A freestanding [2-1-10]-oriented nanowire, 0.58 nm in diameter, of MoP [P-6m2, No. 187] (longitudinal transport at 300 K, one 6-atom Mo3P3 unit per period) was studied in PBEsol on rescaled r2SCAN geometries (remark: not checked against measurements; functionals differ widely on its moments; its moments gain little, and may vanish with more k-points), where its ballistic Landauer conductance at μ − E_F = -0.2 eV equals 2.23 G₀, its ballistic Landauer conductance at μ − E_F = -0.1 eV equals 2.95 G₀, its ballistic Landauer conductance at μ − E_F = +0.1 eV equals 3.21 G₀ and its ballistic Landauer conductance at μ − E_F = +0.2 eV equals 1.20 G₀. a Si dangling bond (back-bonded to two Ge and one Si) near the HfO2/SiO2/Si0.75Ge0.25(001) interface with Si0.75Ge0.25 strained to Si (0.6 Å into the Si0.75Ge0.25 from interface 4, the lower (001) face of Si0.75Ge0.25 against SiO2, total charge 0, reaction: Si• + HF → Si-F + H) was studied in HISS (remark: one path at one site in one model; the released atom ends up bonded, not free; not checked against measurements), where its energy of reaction (final minus initial state) equals 0.04 eV. In in place of one Pt atom in the top plane of the Pt(111) surface was studied in BEEF-vdW on rescaled rev-vdW-DF2 geometries (remark: the same calculation in rev-vdW-DF2 missed its lab check on pure metals), where its ΔE_sub (In from InH3(g) − 3/2 H2(g), Pt to Pt(s)) equals -3.98 eV and its segregation energy E_seg with respect to the same type of site at a depth of 4.6 Å (negative if this site is favoured) equals -0.56 eV. The removal of one surface atom as SiH4(g) on originally adsorbate-free Si(111) in the (2×2) adatom/rest-atom reconstruction, with 10.4 H nm⁻² added by adsorption (A = 1.53 nm² per surface cell) was studied in HSE06//r2SCAN+rVV10 (remark: not checked against measurements; a rebuilt layer, which a real surface needn't reach; an upper bound), where its removal energy at the easiest site found, with any ligands taken from the surface equals 2.42 eV. Ag_i in AlN was studied in HSE06 hybrid DFT, where its Ag–N nearest-neighbour bond length for charge +2 equals 2.04 angstrom, its Ag–N nearest-neighbour bond length for charge +1 equals 2.04 angstrom and its Ag–N nearest-neighbour bond length for charge -1 equals 2.04 angstrom. W_i in 3R-InSe was studied in r2SCAN+rVV10 with HSE06 band edges (remark: a lower state may be missing; an unsure finite-size correction; unreliable, as a larger cell changes the relaxation energy greatly), where its relaxation energy for hole capture in charge state +2 equals 0.23 eV and its average phonon energy ⟨ħω⟩ for hole trapping at a defect of charge +2 equals 17 meV. rutile-phase TiO2 doped substitutionally with 2 Y in place of Ti and interstitially with 2 Li per 8 formula units (lowest arrangement found, stress-free, space group Ima2, the ideal rutile cell's axes a ≤ b) was studied in PBEsol on r2SCAN+rVV10 geometries (remark: this method missed its lab check), where its ε_∞ along a equals 5.38, its ε_∞ (E ∥ b) equals 5.38 and its high-frequency dielectric constant along c equals 5.78. CCO* dissociation into CO* and C* on Mo(111) was studied in r2SCAN+rVV10//rev-vdW-DF2 (remark: not checked against measurements), where its energy of reaction with all species adsorbed separately equals 0.63 eV. Within r2SCAN meta-GGA, the embedded four-layer slab with cubic stacking on (0001) in Os [P63/mmc, No. 194] (for the pair of bounding faces) (remark: not checked against measurements) is found to have a planar fault energy of 1642 mJ/m² and an unrelaxed fault energy of 1844 mJ/m². A struck Al lattice atom in Al2O3 (corundum phase, 190 atoms, 0 K, recoil atom 6-fold coordinated by O, initial velocity at ≈3° to [10-10] and 37° to the vector toward a coordinating atom, along a line passing 0.6 Å from the Al atom 2.7 Å in front) was studied in r2SCAN molecular dynamics, where its highest kinetic energy reached by any atom except the primary knock-on atom after a recoil of 42.8 eV equals 13.5 eV, its highest kinetic energy reached by any atom except the primary knock-on atom after a recoil of 51.4 eV equals 17.9 eV, its highest kinetic energy reached by any atom except the primary knock-on atom after a recoil of 61.6 eV equals 23.4 eV, its highest kinetic energy reached by any atom except the primary knock-on atom after a recoil of 74 eV equals 30.1 eV, its highest kinetic energy reached by any atom except the primary knock-on atom after a recoil of 81 eV equals 33.8 eV and its highest kinetic energy reached by any atom except the primary knock-on atom after a recoil of 88.7 eV equals 37.7 eV. Within r2SCAN+rVV10, a Hf atom (in C10H12HfLaO3; bonded to 3 O, and to 2 O of the surface) of the adsorbed product of the step Hf-O-H* + LaCp3 → Hf-O-La(C5H5)2* + CpH (earlier: HfCl4 binds at O-H and loses Cl as HCl, then H2O replaces the grafted group's Cl with OH, releasing HCl (three times)) on silanol-terminated SiO2 (α-cristobalite, (101) face) with 4.9 single ≡Si–OH sites per nm² (adsorbate coverage of 0.61 per nm²) (remark: the product may have lower forms) is found to have a min. Hf-O bond distance of 1.94 angstrom, a largest bond length d(Hf–O) of 2.04 angstrom, a shortest adsorbate–surface Hf–O distance of 1.94 angstrom, a maximum bond length r_max(Hf–O_surf) of 2.29 angstrom and a z coordinate relative to the highest non-hydrogen atom of the slab without adsorbate of 1.1 angstrom. wurtzite Ga0.75Sc0.25N doped with 12.5% Gd on the cation sites (single-domain, fully relaxed Ga30Sc12Gd6N48 supercell, one special quasi-random structure) was studied in r2SCAN+rVV10 (remark: this method missed its lab check), where its piezoelectric modulus d33 equals 19.0 pm/V, its piezoelectric modulus d31 equals -7.4 pm/V, its piezoelectric modulus d15 equals -3.7 pm/V and its d33,f piezo coefficient of a clamped thin film (c-axis direction) equals 10.31 pm/V. Within r2SCAN+rVV10, a shorted capacitor of tetragonal (P4mm) PbTiO3 (001) between RuO2-ended SrRuO3(001) electrodes (17 cation planes thick, ending in PbO, at -2% biaxial strain, cubic perovskite SrRuO3 strained to fit the film, abrupt single-domain model) (remark: not checked against measurements; sensitive to spin; carriers spilled into the film in r2SCAN+rVV10, so barriers and fields reflect a pinned band edge, not the interface) is found to have a normal component of the electric field within the film (negative if directed against the polarisation) of -5.4 MV/cm. An O atom (bonded to 3 Ga; to 4 Ga without the defect; 1.72 Å from the defect) at an O vacancy (charge +2; the missing O was bonded to 3 Ga; nearest metals Ga at 2.1 Å, Ga at 2.1 Å, Ga at 2.3 Å, Ga at 2.7 Å and Ga at 3.1 Å) in amorphous Ga2O3 (a-Ga2O3) was studied in HSE06 on r2SCAN geometries (remark: such values missed their lab check; a learned potential made the glass), where its ¹⁷O quadrupolar coupling constant C_Q equals 5.70 MHz. the 180° domain wall on (110) in polar orthorhombic (Pca21) HfO2 (with the tetragonal pattern kept and the polar layers in register) was studied in r2SCAN meta-GGA (remark: not checked against measurements), where its wall energy equals 372.4 mJ/m², its barrier for the whole wall to move one step, with oxygen staying in its cation tetrahedron equals 71.3 mJ/m² and its polarisation change across the wall, with oxygen remaining in its cation tetrahedron equals 104.2 μC/cm2. An O atom (bonded to 1 In, 1 Ga and 2 Zn; 3.50 Å from the defect) at an O vacancy holding one H (charge -1; as H on metal; the missing O was bonded to 1 Ga and 3 Zn; nearest metals Ga at 1.6 Å, Zn at 1.6 Å, Ga at 2.0 Å, Ga at 3.2 Å and Ga at 3.3 Å) in amorphous phase of In-Ga-Zn-O with 1:3:2 cation stoichiometry was studied in LAK on r2SCAN geometries (remark: such values missed their lab check; a learned potential made the glass; it may ionize in a larger cell; metals trap two of the electrons, and in HSE06 such forms are almost never as stable as charge +1), where its ¹⁷O quadrupolar coupling constant C_Q equals -1.26 MHz. Within optB88-vdW//PBE0-D3(BJ), the gas-phase reaction Ru(cymene)(chd) → Ru(cymene) + chd (chd: 1,3-cyclohexadiene, cymene: p-cymene) (remark: not checked against measurements) is found to have a heat of reaction, ΔH, at 298 K of 366.1 kJ/mol. solid Li8(OtBu)8 (I-4 molecular crystal with 1 formula unit in the primitive unit cell) was studied in rev-vdW-DF2 (remark: the crystal's structure is less sure, from a coarse mesh), where its average Li-O bond distance equals 1.921 angstrom, its mean bridged Li-Li distance equals 2.463 Å, its min. intermol. H-H dist. equals 2.39 angstrom, its nearest C–H distance between neighboring molecules equals 2.99 angstrom and its min. intermol. C-C dist. equals 3.73 angstrom. the W(CH3)F5 + H → WF5 + CH4 reaction with all species adsorbed on W(110) was studied in optB88-vdW//rev-vdW-DF2 (remark: the same calculation in rev-vdW-DF2 missed its lab check; only an estimate, as no saddle converged), where its barrier height from the separately adsorbed reactants equals 0.09 eV. Within rev-vdW-DF2, the (110) surface of PdAl [P213] (outer planes as cut: Al/Al/AlPd/Pd at depths of 0.0/0.4/1.1/1.8 Å) (remark: not checked against measurements) is found to have a γ_surf (at mid-range chemical potentials) of 1.83 J m-2, a γ_surf (Al-poor limit) of 2.05 J m-2 and a γ_surf (Al-rich limit) of 1.62 J m-2. Within GGA-PBEsol, Zr2Al [I4/mcm, No. 140] (remark: not checked against measurements) is found to have a ballistic conductance per unit area across the (001) plane of 0.698 ×10¹⁵ S/m², a ballistic conductance per unit area across the (100) plane of 0.538 ×10¹⁵ S/m², a ballistic conductance per unit area across the (110) plane of 0.542 ×10¹⁵ S/m², a ballistic conductance per unit area across the (101) plane of 0.685 ×10¹⁵ S/m², a ballistic conductance per unit area across the (111) plane of 0.657 ×10¹⁵ S/m² and a mean ballistic G/A, averaged over all planes of 0.620 ×10¹⁵ S/m². Within rev-vdW-DF2//r2SCAN+rVV10, the reaction Zn* + 2 Cl* + CH3CN(g) → Zn vacancy + ZnCl2(CH3CN)(g) at a top Zn atom (originally bonded to 4 Cl) on δ-phase ZnCl2(100) (A = 1.82 nm² per surface cell) (remark: not checked against measurements) is found to have a ΔE_rxn per atom removed (overall reaction) of 1.69 eV. Within r2SCAN+rVV10, the reaction Al(acac)3* → Al vacancy + Al(acac)3(g) at a top Al atom (originally bonded to 5 F) on non-crystalline AlF3 (A = 1.39 nm² per surface cell) (remark: not checked against measurements; a state may be metastable; crowded by its periodic images; one site of one small amorphous model) is found to have a ΔE_des of the etch product of 3.45 eV. Within RPBE on rescaled rev-vdW-DF2 geometries, subsurface interstitial S under the Si-terminated C54-TiSi2(111) surface (axes a < b < c, 1.5 S atoms/nm², most stable site 2.15 to 4.3 Å deep) (remark: the same calculation in rev-vdW-DF2 missed its lab check on pure metals; the clean surface is partly reconstructed; metastable, as a structure with a displaced host atom lies over 1 eV lower) is found to have a reaction energy for H2S(g) → S(absorbed) + H2(g) (negative if exothermic) of 4.39 eV and a relative energy vs. surface S of 5.35 eV.